Formula  System  Method  Remark  net Mo gain per ALD cycle at a substrate temperature of 200 °C [atoms/nm²]  net Mo gain per ALD cycle at a substrate temperature of 300 °C [atoms/nm²]
thermal ALD of Mo on Mo(110) from Mo(PhEt)2, then N2O  doses: 10 Pa for 2 s then 100 Pa for 10 s, with 5 s purges, PhEt: ethylbenzene  a mean-field microkinetic model on r2SCAN+rVV10//rev-vdW-DF2 (worse than guessing on published processes)  this model missed its lab check; the model has no sink for the precursor's carbon, so any that stays limits growth; saturation is unsure, as dense layers rebuild the surface; no growth of Mo, with solid MoO2 favoured; that may be false, as this functional puts deposition too far uphill; the lack of growth may be false, as a ligand can't leave in the model  0.00  0.00